Computed values

α-cristobalite SiO2(101) with 4.9 single silanols per nm², surface O atom (bonded to H and Si, and to Al of the adsorbate; donating an H bond to O; 0.2 Å below the adsorbate-free surface's top heavy atom) beside intact adsorbed Al2Me6, coverage 0.61 per nm² by r2SCAN+rVV10 (remark: partly dissociated, with a bond stretched by over 18%) -> bond length O-H 0.99 Å, bond length O-Si 1.68 Å, bond length O-Al (to the adsorbate) 1.96 Å, hydrogen-bond length from H to its acceptor (donated to O) 1.90 Å
hydroxylated m-ZrO₂(-111) slab with 4.5 bridge-bonded OH per nm² of surface, surface O atom (bonded to 2 H and Zr; donating an H bond to O, donating an H bond to S; 0.6 Å above the adsorbate-free surface's top heavy atom) beside reacted H2S (split into SH (on Zr) and H (on O)), adsorbed at a surface density of 0.75 × 10¹⁴ per cm² by r2SCAN+rVV10 (remark: other products may be lower) -> bond length O-H 0.98 Å, bond length O-Zr 2.34 Å, hydrogen-bond length from H to its acceptor (donated to O) 2.01 Å, hydrogen-bond length from H to its acceptor (donated to S) 2.39 Å
amorphous Al2O3 with 7.2 OH per nm², surface O atom (bonded to H, and to C of the adsorbate; donating an H bond to O; 1.1 Å below the adsorbate-free surface's top heavy atom) beside reacted C2H2 (turned into C2H3O (with OH from the slab, on Al)), coverage 0.90 per nm² by r2SCAN+rVV10 (remark: one small patch, and a learned potential made the glass; the surface is metastable, as it has a lower form; other products may be lower) -> bond length O-H 0.98 Å, bond length O-C (to the adsorbate) 1.38 Å, hydrogen-bond length from H to its acceptor (donated to O) 1.94 Å